Simulation summary

* ZrWMoN2 (Cc, #9): MACE-MPA-0 (machine-learned potential) lowest q = 0 optical phonon frequency ν_opt (minus sign if imaginary) 34.09 cm-1
* RbCa2Cl5 (Immm, #71), +3.6% shear strain between [010] and [100]: LDA (remark: without LO-TO splitting) highest optical phonon frequency at Γ 283 cm-1
* Zn7Sb (P-6m2, #187): HSE06 (remark: doubtful) average DOS within approximately ±0.2 eV of the Fermi level 0.334 states/eV per atom
* Ca5OSe4 (I-4m2, #119), on the lattice of Cd5OSe4: r²SCAN (remark: without LO-TO splitting) highest optical phonon frequency at Γ 528 cm-1